Computed values

LaBiAl2O6 (R32)
functional: DFT (PBEsol)
density: 7.630 g/cm³
mean distance to the nearest neighbour: 2.011 Å
lattice constant a: 5.369 Å
lattice constant c: 13.02 Å
mean distance from the Al site to its 6 nearest neighbours: 1.911 Å

Rb2LiRhF6 (P-3m1)
functional: PET-MAD-S 1.6 (machine-learned potential)
shear modulus (Hill average): 11.14 GPa
Young's modulus (Hill average): 29.72 GPa
elastic constant C11: 54.59 GPa
elastic constant C12: 20.10 GPa
elastic constant C13: 10.90 GPa
elastic constant C33: 75.32 GPa

ordered NaCl0.5I0.5 (R-3m)
functional: DFT-LDA
volume: 25.4 Å³/atom

Co2PdNiP2 (P-62m)
functional: DFT (PBE)
density: 8.080 g/cm³
mean distance to the nearest neighbour: 2.282 Å
lattice constant a: 6.136 Å
lattice constant c: 6.521 Å
mean distance from the Pd site to its 12 nearest neighbours: 2.642 Å

NaGa2 (I4/mmm)
functional: DFT (PBEsol)
bulk modulus: 37 GPa

alpha-quartz SiO2 (P3221)
functional: rSCAN
energy relative to the Ima2 structure: -13.74 meV/atom

In2GaP3 (P3m1)
functional: PET-OMat-S (machine-learned potential)
elastic constant C44: 31.26 GPa

beta-Ge3N4, +0.75% uniaxial strain along [1-100]
functional: DFT (PBEsol)
calculated smallest direct gap: 2.075 eV

ordered InSe0.5S0.5 (P63mc)
functional: HSE06 hybrid DFT
calculated band gap: 1.40 eV

L11 PtCu (R-3m), at 12 GPa
functional: r2SCAN meta-GGA
density of states within about 0.2 eV of the Fermi level: 0.368 states/eV per atom
mean Fermi velocity: 8.364 10⁵ m/s
enthalpy relative to the CsCl type structure: -49.56 meV/atom

YCu4Al8 (I4/mmm), +3% biaxial strain in the (001) plane
functional: DFT (PBEsol)
density of states within about 0.4 eV of the Fermi level: 0.295 states/eV per atom
energy relative to the unstrained cell: 18.05 meV/atom
mean in-plane stress, positive in tension: 6.270 GPa

H4CaMgO4 (C2/m)
functional: PBE+D3(BJ)
mean distance from the Ca site to its 6 nearest neighbours: 2.326 Å

SnZnO2 (P4mm), at 1 GPa
functional: r²SCAN+D3(BJ)
lattice constant a: 3.862 Å
lattice constant c: 12.98 Å
density: 5.560 g/cm³
mean distance to the nearest neighbour: 2.091 Å
shortest distance from Sn to its first shell of neighbours: 2.206 Å
longest distance from Sn to its first shell of neighbours: 2.241 Å

MnFe2Ni (Pmmm)
functional: DFT (PBE)
remark: doubtful
lattice constant a: 2.501 Å
lattice constant b: 3.611 Å
lattice constant c: 4.995 Å
density: 8.296 g/cm³
mean distance to the nearest neighbour: 2.488 Å

TiPtSe4 (P2/m)
functional: r²SCAN+D3(BJ)
shortest distance from Pt to its first shell of neighbours: 2.516 Å
longest distance from Pt to its first shell of neighbours: 2.542 Å

Fe2Pt3Ni3 (P4mm)
functional: PET-OMat-S (machine-learned potential)
formation energy: -0.15 eV/atom